Calculated properties

an In vacancy near the interface of Al2O3 on In-terminated InP(001), 3.5 Å into the InP from interface 1, the upper cation-terminated (001) face of InP against Al2O3, at a site bonded to 4 P; HISS (remark: one site in one model; one charge is only metastable; the defect moves or rebonds away from this site; includes a wider rearrangement of the stack; the same calculation in HSE06 missed its lab check); transition level above valence band of InP (0/-1) 1.72 eV
V_P near the interface of a HfO₂ layer on the In-terminated InP(001) surface, 4.9 Å into the InP from interface 2, the lower cation-terminated (001) face of InP against HfO2, at a site bonded to 4 In; TASK (remark: one site in one model; the same calculation in HSE06 missed its lab check); transition level above valence band of InP (+1/-1) 0.68 eV; transition level above valence band of InP (-1/-2) 1.70 eV